HSE run on BaSiN₂ (I4̄2d), +2.4% biaxial strain in the (110) plane, other dimensions held finished: lowest q = 0 optical phonon frequency ν_opt (minus sign if imaginary) = 73.04 1/cm
HSE run on TaW₃Si₈ (Pmmm) finished: lowest q = 0 optical phonon frequency ν_opt (minus sign if imaginary) = 142.0 1/cm
r²SCAN run on AuIn₂SnBi (P3m1) finished: lowest q = 0 optical phonon frequency ν_opt (minus sign if imaginary) = 45.42 1/cm
r²SCAN run on Li3PTeSe3 (Cm), +0.75% biaxial strain in the (100) plane finished: lowest q = 0 optical phonon frequency ν_opt (minus sign if imaginary) = 47.40 1/cm, one-third of the trace of the high-frequency dielectric tensor = 5.138, polarization-averaged long-wavelength refractive index = 2.267
HSE run on Ta2Co3Cu (R-3m) finished: lowest q = 0 optical phonon frequency ν_opt (minus sign if imaginary) = -52.22 1/cm
MACE-MPA-0 (machine-learned potential) run on AlSb (P63/mmc), +1% biaxial strain in the (0001) plane finished: lowest q = 0 optical phonon frequency ν_opt (minus sign if imaginary) = 93.90 1/cm
r2SCAN+D3(BJ) run on chromium silicon telluride (CrSiTe₃) (R3̄), +0.8% uniaxial strain along [1-100] finished: lowest q = 0 optical phonon frequency ν_opt (minus sign if imaginary) = 80.43 1/cm
PET-MAD-S 1.6 (machine-learned potential) run on Sr₂PbS₄ (P2₁/m) finished: lowest q = 0 optical phonon frequency ν_opt (minus sign if imaginary) = -82.14 1/cm
GGA-PBEsol run on BeP (C2/m) finished: lowest q = 0 optical phonon frequency ν_opt (minus sign if imaginary) = 225.8 1/cm, orientation-averaged phonon thermal conductivity at room temperature = 45.18 W/m-K, mean κ_lat of the monoisotopic crystal at room temperature = 45.18 W/m-K
HSE run on Y₃Ru₂Ni (P4/mmm), +2% biaxial strain in the (110) plane, other dimensions held finished: lowest q = 0 optical phonon frequency ν_opt (minus sign if imaginary) = 59.13 1/cm
SevenNet-0 (machine-learned potential) run on Pb₇Sn₃ (C2/m), on the lattice of In7Sn3 (remark: doubtful: it relaxed to a cell whose proportions differ from the given one's by over 8%) finished: lowest q = 0 optical phonon frequency ν_opt (minus sign if imaginary) = 16.11 1/cm
GGA-PBEsol run on Cu3PtNi2 (P3m1) finished: lowest q = 0 optical phonon frequency ν_opt (minus sign if imaginary) = 50.82 1/cm
r²SCAN run on L12 MnNi₃ (Pm3̄m), -0.8% biaxial strain in the (001) plane finished: lowest q = 0 optical phonon frequency ν_opt (minus sign if imaginary) = 215.4 1/cm
GGA-PBEsol run on sodium hexafluoroplatinate (Na₂PtF₆) (Fm3̄m) finished: lowest q = 0 optical phonon frequency ν_opt (minus sign if imaginary) = -121.8 1/cm, one-third of the trace of the high-frequency dielectric tensor = 2.334, polarization-averaged long-wavelength refractive index = 1.528, birefringence n∥ − n⊥ relative to the optic axis = 0.000; vs expt.: Na2PtF6 (P321): refractive index 1.469 (single crystal, middle principal value)
SG4 run on Ta₃NbCo₄Ge₄ (P4̄3m), +1% uniaxial strain along [110] finished: lowest q = 0 optical phonon frequency ν_opt (minus sign if imaginary) = 119.0 1/cm
r²SCAN run on FeSi-type RuGe finished: lowest q = 0 optical phonon frequency ν_opt (minus sign if imaginary) = 120.5 1/cm